Computed values

bilayer of GaSe-type Ga2SSe (S-Ga-Ga-Se from the bottom) with its upper layer shifted 7/12 of the cell's long diagonal from AbbA AccA stacking, sites lettered from the bottom, anions in capitals, AbbA BaaB is at 1/3 by r2SCAN+rVV10 (remark: not checked against measurements) → ΔE relative to AbbA BaaB stacking 9.83 meV per unit cell, interlayer distance between facing atomic planes 3.318 Å, electrostatic potential step Δφ across the slab (vacuum above minus below) 429.7 mV